Calculated properties

| compound | space group | method | result |
|---|---|---|---|
| tetragonal Sr2Nd4Y2Bi4O6Te | #107 | DFT-r2SCAN | width of the transparency window above the lowest plasmon 0.49 eV |
| KB4N4 | P-6m2 | r²SCAN+rVV10 | width of the transparency window above the lowest plasmon 3.48 eV; width of the photon-energy range with indefinite permittivity 0.78 eV; C* (CIE L*C*h) 11; color coordinate L* 47; colour coordinate a* 2; CIE 1976 colour parameter b* 11 |
| trigonal Hg9Al2Ge4F24 | #147 | r²SCAN+D4 | width of the transparency window above the lowest plasmon 3.00 eV; T_vis (daylight, 10 nm thick film) 84 %; width of the photon-energy range with indefinite permittivity 2.37 eV; C* (CIE L*C*h) 4; color coordinate L* 83; colour coordinate a* 0.00 |
| tetragonal Sr3LaO4 | #123 | DFT-r2SCAN | width of the transparency window above the lowest plasmon 0.59 eV; width of the photon-energy range with indefinite permittivity 0.41 eV; C* (CIE L*C*h) 3; color coordinate L* 26; colour coordinate a* 3; CIE 1976 colour parameter b* 0.0 |
| trigonal ScAl18N17 | #156 | DFT-r2SCAN | width of the transparency window above the lowest plasmon 0.00 eV; width of the photon-energy range with indefinite permittivity 0.79 eV; C* (CIE L*C*h) 6; color coordinate L* 43; colour coordinate a* -3; CIE 1976 colour parameter b* 5 |
| cubic MgSn2S4 | #227 | r²SCAN+rVV10 | width of the transparency window above the lowest plasmon 1.08 eV; width of the photon-energy range with indefinite permittivity 0.00 eV; C* (CIE L*C*h) 13; color coordinate L* 57; colour coordinate a* -1; CIE 1976 colour parameter b* -13 |
| orthorhombic KTe2 | #71 | DFT-r2SCAN | width of the transparency window above the lowest plasmon 0.22 eV; width of the photon-energy range with indefinite permittivity 3.98 eV; C* (CIE L*C*h) 0.0; color coordinate L* 86; colour coordinate a* 0.00; CIE 1976 colour parameter b* 0.0 |
| Sc3HfN4 | Cmmm | r²SCAN+rVV10 | width of the transparency window above the lowest plasmon 0.85 eV; width of the photon-energy range with indefinite permittivity 0.00 eV; C* (CIE L*C*h) 32; color coordinate L* 34; colour coordinate a* 0.00; CIE 1976 colour parameter b* -32 |
| ZnSc8Hf6N15 | R3m | DFT-r2SCAN | width of the transparency window above the lowest plasmon 0.76 eV; C* (CIE L*C*h) 60; color coordinate L* 43; colour coordinate a* 60; CIE 1976 colour parameter b* -4; minimum plasma energy over polarizations 0.88 eV |
| cubic ZnIn5O8 | #216 | r²SCAN+rVV10 | width of the transparency window above the lowest plasmon 2.84 eV; width of the photon-energy range with indefinite permittivity 0.00 eV; C* (CIE L*C*h) 19; color coordinate L* 18; colour coordinate a* -2; CIE 1976 colour parameter b* -19 |
| tetragonal perovskite SrNbO3 | #140 | DFT-r2SCAN | width of the transparency window above the lowest plasmon 2.75 eV; width of the photon-energy range with indefinite permittivity 0.00 eV; C* (CIE L*C*h) 83; color coordinate L* 60; colour coordinate a* 50; CIE 1976 colour parameter b* 66 |
| AcNb2O6 | P4/mmm | DFT-r2SCAN | width of the transparency window above the lowest plasmon 2.52 eV; width of the photon-energy range with indefinite permittivity 0.45 eV; C* (CIE L*C*h) 16; color coordinate L* 30; colour coordinate a* 1; CIE 1976 colour parameter b* -16 |
| SrY3Te4 | R-3m | DFT-r2SCAN | width of the transparency window above the lowest plasmon 0.00 eV; width of the photon-energy range with indefinite permittivity 0.14 eV; C* (CIE L*C*h) 23; color coordinate L* 40; colour coordinate a* 22; CIE 1976 colour parameter b* -4 |
| half-Heusler MgAuSn | #216 | DFT-r2SCAN | width of the transparency window above the lowest plasmon 0.00 eV; width of the photon-energy range with indefinite permittivity 0.00 eV; C* (CIE L*C*h) 42; color coordinate L* 59; colour coordinate a* 39; CIE 1976 colour parameter b* -15 |
| cubic KGa2F6 | #225 | DFT-r2SCAN | width of the transparency window above the lowest plasmon 6.60 eV; width of the photon-energy range with indefinite permittivity 0.00 eV; C* (CIE L*C*h) 94; color coordinate L* 88; colour coordinate a* -8; CIE 1976 colour parameter b* 93 |
| Ga7N6 | R3m | DFT-r2SCAN | width of the transparency window above the lowest plasmon 0.00 eV; width of the photon-energy range with indefinite permittivity 0.85 eV; C* (CIE L*C*h) 12; color coordinate L* 43; colour coordinate a* -1; CIE 1976 colour parameter b* -12 |